| compound | space group | system | functional | remark | result |
|---|---|---|---|---|---|
| Ga2BP2As | I-4m2 | - | r2SCAN | - | elastic constant C$_{13}$ 64.42 GPa; elastic constant C$_{33}$ 186.1 GPa; elastic constant C$_{44}$ 78.26 GPa; Poisson's ratio ν$_{H}$ in the Hill approximation 0.225; empirically estimated Vickers hardness 10.18 GPa; aggregate compressional wave velocity V$_{P}$ 6.538 km s⁻¹ |
| Sr2AlNbO6 | Fm-3m | +1.5% biaxial strain in the (001) plane | LMBJ | - | calculated min. direct gap 3.887 eV |
| Ga$_{2}$V | Fddd | - | LDA | doubtful: it includes the strain energy of another functional's geometry | formation energy from the elements -0.05 eV/atom |
| CaNS3 | R-3 | - | r2SCAN+D3(BJ) | - | formation energy from the elements -0.57 eV/atom |
| BaCoSeSO8 | Cm | spins up-up-down | BEEF-vdW | doubtful | total energy relative to the calculation initialised with parallel magnetic moments 9.604 meV per Co atom |
| MgZnS2 | Pmc21 | -1.2% uniaxial strain along [010] | MS2 | - | calculated min. direct gap 3.134 eV |
| C7H9NO2S | P1 | - | HSE06+D3(BJ) | - | calculated electronic band gap 5.13 eV |
| PdOsSc$_{2}$ | P4/mmm | - | r2SCAN | doubtful | Fermi velocity averaged over the Fermi surface 5.252 10⁵ m/s |